First-principles data

| Crystal | Case | Theory | Remark | Zn 1s binding energy shift in the initial-state approximation, relative to the Zn mean in the pristine film [eV] | Initial-state Zn 1s core-level binding energy shift relative to the same atom in the defect-free structure [eV] |
|---|---|---|---|---|---|
| amorphous InGaZnO4 of low density (5.24 g/cm³) | Zn atom (bonded to 4 O; 2.58 Å from the defect) at interstitial H (charge -1; as a hydroxyl; nearest metals In at 2.4 Å, In at 2.5 Å, Zn at 2.6 Å, Zn at 2.8 Å and Ga at 3.1 Å) | DFT (r2SCAN) | not checked against measurements; a learned potential made the glass; metals trap two of the electrons, and in HSE06 such forms are almost never as stable as charge +1; includes a lasting rearrangement of the glass; without the cell's charged background, about 0.2 eV higher per unit of positive charge; with the core hole its sign may differ | -0.31 | -0.19 |